{"formula": "tetragonal Sc4Ni3Zn", "sg": "P4/mmm", "xc": "r2SCAN", "ratio of absorption cross-section to particle volume for a small sphere suspended in water at wavelengths of 400 to 700 nm [μm²/μm³]": 19, "ratio of absorption cross-section to particle volume for a small sphere suspended in water at wavelengths of 700 to 1350 nm [μm²/μm³]": 12}